Task: estimate the DFT (PBEsol) result for Ga2In2AsP3 (R3m, #160) (at 2 GPa).
Answer: computed bandgap energy 0.00 eV

Q: What does B3LYP give for TiHf2GeC4 (P3m1, #156) (in the unit cell of Hf2TiSiC4)?
A: The computed bandgap energy is 2.18 eV.

Task: estimate the r2SCAN meta-GGA result for SnCaS2 (P4/mmm, #123) ((001) plane strained biaxially by -3%).
Answer: computed bandgap energy 0.00 eV

Q: What does r2SCAN meta-GGA give for Ge4SSeTe2 (Pm, #6)?
A: The computed bandgap energy is 0.85 eV.